Task: estimate the a collision-limit estimate on r²SCAN-D4//PBE0-D3(BJ) result for the gas-phase reaction ZnMe(NMe2) → ZnMe + NMe2 (remark: not checked against measurements).
Answer: log10 of an upper bound on the high-pressure rate constant in s⁻¹ at 200 °C -11.2, log10 of an upper bound on the high-pressure rate constant in s⁻¹ at 300 °C -6.0 and log10 of an upper bound on the high-pressure rate constant in s⁻¹ at 400 °C -2.4

Q: What does RPBE//rev-vdW-DF2 give for adsorbed CH3NCH2 on the Si-terminated (111) surface of C54-phase TiSi2 at a preadsorbed Si coverage of 8.8 atoms nm⁻² (surface cell area 1.36 nm²) (remark: the same calculation in rev-vdW-DF2 missed its lab check on clean surfaces)?
A: The surface binding energy of the adsorbate, E_b (negative if bound) is -0.39 eV and the adsorption energy relative to that on the clean surface (positive = destabilized) is 0.38 eV.

Q: What does rev-vdW-DF2 give for Ti(CH3C(CH2)CH3)Cl3 adsorbed on Al-terminated γ-TiAl(110) (remark: this method missed its lab check; some starts fell apart, so it may be short-lived)?
A: The ΔE_f [Ti(s), CH4(g), HCl(g), H2(g) reference] is -2.70 eV.

Q: What does r²SCAN+rVV10 give for free-standing MoSi2N4 monolayer with an H adatom (remark: a shallow level, mostly set by the cell's size; depends on the cell's size; one charge is never the lowest in HSE06 (negative U); such values missed their lab check)?
A: The (+/0) donor level above the valence band is 1.37 eV, the (+/0) donor level below the conduction band is 0.53 eV and the position of the +1/0 defect transition level relative to E_vac is -4.10 eV.

Q: What does DFT-HSE06 give for polar orthorhombic (Pca21) HfO2 with Fe on 6.25% of the cation sites and compensating vacancies on 1.56% of the O sites (stress-free, one quasi-random Hf30Fe2O63 cell) (remark: not checked against measurements)?
A: The Hill-averaged bulk modulus is 191 GPa and the shear modulus G (VRH) is 105 GPa.

Q: What does B2GP-PLYP-D3(BJ)//ωB97X-D3(BJ) give for the gas-phase dissociative ionization e⁻ + tBuBr → tBu + Br⁺ + 2 e⁻ (parent molecule: tert-butyl bromide) (remark: this method's mean absolute error is over its lab check's limit)?
A: The thermodynamic threshold energy at 0 K is 14.56 eV.

Q: What does rev-vdW-DF2 give for Ru_5 cluster on 1L-MoSe2 (lowest-energy isomer identified, without surface reaction) (remark: the same calculation in r2SCAN+rVV10 missed its lab check)?
A: The E_b = [n E_adatom/slab − E_cluster/slab − (n − 1) E_slab]/n is 1.43 eV, the dissociation energy for loss of one atom as an isolated adatom is 1.73 eV, the excess energy per atom relative to the bulk metal is 2.93 eV and the E_b/n relative to isolated gas-phase atoms (positive = bound) is 4.23 eV.

Task: estimate the PBE0-D3(BJ) on r²SCAN+rVV10 geometries result for the reaction Si-O + H2O → Si-OH + H-O of one molecule with one Si-O bond in amorphous SiOCN with 11% H (modelled as Si40O40N18C10H14) (at one 1.68 Å bond picked for a low transition state, with the attacked Si bonded to 2 O and 2 C, and the leaving O to 2 Si at an angle of 133° to the bond) (remark: the glass is a bond-switching model; the attacked bond doesn't fully break).
Answer: theoretical electronic gap of the cell at k = 0 in the transition state (TS) 6.69 eV and theoretical E_g(Γ) of the product cell 6.67 eV

Q: What does DFT-HSE06 give for a Re dopant on a Ga site (Re_Ga) in InGaZnO4 (P2/m) (ordered Ga/Zn rows, net charge +3, S = 1/2 spin state, roughly Cs-symmetric)?
A: The spin population summed over all Ga atoms is 0.01 electrons, the spin population summed over all In atoms is 0.01 electrons, the spin population summed over all O atoms is 0.30 electrons, the spin population summed over all Re atoms is 0.68 electrons and the spin population summed over all Zn atoms is 0.00 electrons.

Q: What does a collision-limit estimate on r²SCAN-D4//PBE0-D3(BJ) give for the gas-phase reaction SbH2(OMe) → SbH2 + OMe (remark: not checked against measurements)?
A: The log10 of an upper bound on the high-pressure rate constant in s⁻¹ at 200 °C is -9.1, the log10 of an upper bound on the high-pressure rate constant in s⁻¹ at 300 °C is -4.4 and the log10 of an upper bound on the high-pressure rate constant in s⁻¹ at 400 °C is -1.1.

Task: estimate the ωB97X-D3(BJ) result for gaseous ZnMe(tBu)⁺ (doublet, cation of: (tert-butyl)(methyl)zinc).
Answer: Zn partial atomic charge (Hirshfeld) 0.61 e, net Hirshfeld charge on the Me ligand -0.03 e, t-butyl Hirshfeld charge 0.42 e, Hirshfeld spin population ρ_spin(Zn) 0.12, Hirshfeld spin population ρ_s(CH₃) 0.12 and Hirshfeld spin population on the tert-butyl ligand 0.75

Task: estimate the transition-state theory on r²SCAN+rVV10 result for the reaction Ru(acac)2(CO)2 → Ru(acac)2(CO)* + CO (Ru(acac)2(CO)2 = bis(acetylacetonato)dicarbonylruthenium) at a full inhibitor layer of acetic acid (bound by AcOH + OH* → C2H3O2* + H2O; 3.4 per nm²) on OH-terminated amorphous SiO2 (4.1 OH nm⁻²) (10 Pa gas pressure, 1.45 nm² cell) (remark: not checked against measurements; an unconfirmed saddle; one patch of a glass that a learned potential made; the slab has a lower form; with estimated vibrations).
Answer: log10 of the backward rate constant (s⁻¹) at 250 °C 11.1 and log10 of the reaction probability per surface collision at 250 °C -19.8

Task: estimate the scalar-relativistic r²SCAN result for the argon–hafnium neutral-atom pair in isolation (state: lowest found, ratio: interaction energy / unscreened nuclear repulsion energy) (remark: not checked against measurements).
Answer: screening function at r = 0.3 Å 0.121, screening function at r = 0.35 Å 0.0943, screening function at r = 0.4 Å 0.0745, screening function at r = 0.45 Å 0.0588, screening function at r = 0.5 Å 0.0467 and screening function at r = 0.6 Å 0.0306

Q: What does r²SCAN+rVV10 give for single Hf atom on free-standing graphene with a six-atom vacancy (one ring removed) whose 6 edge atoms are substituted by N (remark: not checked against measurements; the atom falls into the opening, which then holds it; leaving the opening costs more)?
A: The penetration barrier through the sheet from the landing site is 0.00 eV.

Task: estimate the r²SCAN-D4/SMD//B3LYP-D4 with 12 explicit outer waters result for the aqueous equilibrium [Cu(C2H6O7P2)(H2O)3] + H2O ⇌ [Cu(C2H5O7P2)(H2O)4]⁻ + H⁺ (ligand, in any protonation state: 1-hydroxyethane-1,1-diphosphonate) (remark: the same calculation in ωB97M-V/SMD missed its lab check; the method's mean absolute error on like measurements is 2.6 log units).
Answer: ionisation constant pKa at 25 °C 3.6

Q: What does scalar-relativistic PBE0 give for the zirconium–lutetium neutral-atom pair in isolation (classical trajectories on the repulsive branch of the lowest potential curve found, at the stated c.m. energy) (remark: not checked against measurements)?
A: The σ_m at 100 eV is 4.87 Å², the σ_m at 300 eV is 3.17 Å², the σ_m at 1000 eV is 1.83 Å² and the σ_m at 3000 eV is 1.02 Å².

Task: estimate the PBEsol with a finer k-mesh on r²SCAN+rVV10 geometries result for a shorted capacitor of polar (Pca21) Hf0.5Zr0.5O2 (001) between Mo(110) electrodes (8 cation planes thick, ordered alloy, bcc Mo strained to fit the film, abrupt single-domain model, polarization counted from cubic fluorite, polarized from bottom to top, with one O vacancy between cation planes 3 and 4 from the bottom, on a site that is fourfold in the bulk, one per 79 Å², neutral cell) (remark: not checked against measurements).
Answer: uncorrected vacancy formation energy referenced to O2 at 0 K 6.06 eV

Q: What does optB88-vdW//r²SCAN+rVV10 give for Mo(CO)6 adsorbed on a full inhibitor layer of acetic acid (bound by AcOH → C2H3O2* + ½ H2; 7.4 per nm²) on bare W(110) (1.48 nm² cell) (remark: not checked against measurements)?
A: The energy of molecular adsorption, with negative values meaning bound is -0.48 eV.

Task: estimate the transition-state theory on HSE06-D3(BJ)//r²SCAN+rVV10 result for the reaction SiCl2(g) + Cl* → SiCl3* (insertion in a surface bond) at a surface Si atom on Cl-terminated Si(001)-(2×1) under −1.5% in-plane strain (2.29 nm² surface cell) (remark: not checked against measurements).
Answer: base-10 logarithm of the rate constant (s⁻¹) at 800 °C, with the adsorbed state as the initial state 9.7 and base-10 logarithm of the rate constant (s⁻¹) at 1000 °C, with the adsorbed state as the initial state 9.9

Q: What does r²SCAN (VASP) give for As on Ga's site at the coherent twin boundary on (111) in GaP (F-43m) (a rotation twin, charge 0, relative to its site in the bulk) (remark: not checked against measurements)?
A: The relative energy of the site in a hexagonally stacked layer 1.2 Å from the fault centre towards the anion-terminated face is -0.053 eV, the E_seg (cubic stacking, 2.0 Å from the fault midplane toward the cation face) is -0.139 eV, the relative defect energy ΔE at a cubic (k) site 4.3 Å from the fault mid-plane towards the anion-polar face is 0.007 eV, the E_seg (cubic stacking, 5.1 Å from the fault midplane toward the cation face) is 0.003 eV and the relative defect energy ΔE at a cubic (k) site 7.5 Å from the fault mid-plane towards the anion-polar face is 0.000 eV.

Q: What does r²SCAN + Boltzmann transport give for fcc Rh(111) with one adsorbed O atom per cell (100 Å² surface cell) (remark: this method missed its lab check)?
A: The drift-momentum loss fraction 1 − p on electron scattering (specular = 0) is 0.783, the thickness-normalised excess resistivity Δρ·d for one surface of a thick film is 4.06 μΩ cm nm, the defect cross-section for diffuse scattering is 15.0 Å² and the excess ρ·t over the clean surface for a normalized defect density of 1 nm⁻² is 0.78 μΩ cm nm.

Task: estimate the rev-vdW-DF2 result for the Cl_Mo defect 3.0 Å below the Mo(100) surface.
Answer: h_Cl above the clean-surface top atomic plane -3.51 Å, off-center displacement of Cl 0.48 Å, nearest Cl–Mo separation 2.48 Å, Cl Bader charge -0.74 e and largest atomic displacement in the host lattice 0.34 Å

Q: What does ωB97M-V//r²SCAN+rVV10 give for the reaction O-H* + WCl5 → O-WCl4* + HCl on amorphous HfO2 with 6.7 OH per nm² (1.19 nm² cell) (remark: r2SCAN+rVV10 missed its lab check on barriers; a higher saddle may lie on the way; includes a rearrangement of the surface; one patch of a glass that a learned potential made; other bonds change too; the saddle may be that of another motion)?
A: The barrier height measured from the adsorbed state is 0.94 eV.

Q: What does DFT-HSE06 give for Bi on Ga's site in CuAu-ordered GaAlAs2 (P-4m2) (an ordered alloy) (remark: spin-orbit coupling matters here, and is left out)?
A: The (2+/+) double donor level above the valence band is 0.39 eV, the (2+/+) double donor level below the conduction band is 1.46 eV, the (+/0) donor level above the valence band is 0.87 eV and the (+/0) donor level below the conduction band is 0.98 eV.